DFT results

Pd₁₃Fe₃ (Amm2, No. 38) by r2SCAN meta-GGA => shear modulus 60.7 GPa, Young's modulus 164 GPa, Poisson ratio 0.35, density 11.1 g/cm³, hydrostatic bulk modulus 182 GPa, universal anisotropy index 1.1
CsErS2 (P63/mmc) by r2SCAN+rVV10 => shear modulus 29.7 GPa, Young's modulus 74.3 GPa, Poisson ratio 0.25, density 5.42 g/cm³, hydrostatic bulk modulus 49.3 GPa, universal anisotropy index 0.03
Pd2CuIn4 (R-3m) by r2SCAN meta-GGA => shear modulus 14.2 GPa, Young's modulus 40.4 GPa, Poisson ratio 0.42, density 8.44 g/cm³, hydrostatic bulk modulus 84.2 GPa, universal anisotropy index 3.5
Au₂CaSrBa (C2/m, No. 12) by r2SCAN meta-GGA => shear modulus 12.2 GPa, Young's modulus 32.1 GPa, Poisson ratio 0.31, density 6.11 g/cm³, hydrostatic bulk modulus 27.8 GPa, universal anisotropy index 0.25
Al₃Ga₂PtSc₃ (P-62m, No. 189) by r2SCAN meta-GGA => shear modulus 82.2 GPa, Young's modulus 197 GPa, Poisson ratio 0.20, density 5.76 g/cm³, hydrostatic bulk modulus 110 GPa, universal anisotropy index 0.15
Ru₂LaB₆ (Immm, No. 71) by r2SCAN meta-GGA => shear modulus 140 GPa, Young's modulus 352 GPa, Poisson ratio 0.26, density 7.26 g/cm³, hydrostatic bulk modulus 242 GPa, universal anisotropy index 0.30
GaCaBa (I4mm, No. 107) by r2SCAN meta-GGA => shear modulus 14.5 GPa, Young's modulus 35.5 GPa, Poisson ratio 0.22, density 3.77 g/cm³, hydrostatic bulk modulus 20.8 GPa, universal anisotropy index 0.45
Fe₃O₂F₄ (C2, No. 5) by r2SCAN+U => shear modulus 54.4 GPa, Young's modulus 145 GPa, Poisson ratio 0.33, density 4.48 g/cm³, hydrostatic bulk modulus 141 GPa, universal anisotropy index 1.5